First-principles data

epsilon-FeSi (space group No. 198) was studied in HSE06, where its calculated widest band gap in the vicinity of the Fermi level equals 1.485 eV and its calculated HOMO-LUMO energy gap ΔEHL equals 1.485 eV. As measured, it has a band gap of 0.06 eV (cubic, approximate, below 100 K; gap closes at higher temperature).

C4 Si1 Ti2 W1 (space group No. 156) was studied in optB86b-vdW, where its DOS within ~0.4 eV of EF equals 0.358 states/eV per atom.

Neutral platinum on the zirconium site in Mg1 Pt2 Zr2 (space group No. 127) (30-atom cell, chemical potentials of the pure elements) was studied in OFR2 (remark: doubtful: it includes the strain energy of another functional's geometry), where its formation enthalpy equals 1.42 eV.

Within PBEsol+SOC, neutral sulfur on the phosphorus site in P1 S1 U1 (space group No. 129) (24-atom supercell) (remark: doubtful) is found to have a DOS within ~0.4 eV of EF of 1.424 states/eV per atom, a total magnetic moment per cell of 10.45 μ_B, a maximum spin magnetic moment on a single atom of 1.288 μ_B and a magnitude of the largest atomic orbital magnetic moment of 1.652 μ_B.

LaScPt2 (space group P4/mmm) was studied in PBEsol, where its DOS within ~0.4 eV of EF equals 0.788 states/eV per atom.

Within HSEsol, Au2 In1 Tm2 (space group No. 127) is found to have a calculated VBM–CBM gap of 0.00 eV.

Within r2SCAN, a (11-20)-oriented film of Co1 Cu1 H6 K2 (film thickness ~11 Å, plane indexed on the ordered lattice, Cl replacing the outermost H atoms) is found to have a CBM depth below vacuum of 4.68 eV.

MoPt8 (space group I4/mmm) was studied in SCAN+rVV10, where its DOS within ~0.2 eV of EF equals 0.942 states/eV per atom.